First-principles data

AlLa2Mg (Fm-3m, cubic) was studied in r²SCAN, where its density equals 4.670 g/cm^3, its average nearest-neighbor distance ⟨d_NN⟩ equals 3.362 Å, its lattice parameter a equals 7.764 Å and its ⟨d_NN⟩ (La site, 8-fold coordination) equals 3.362 Å.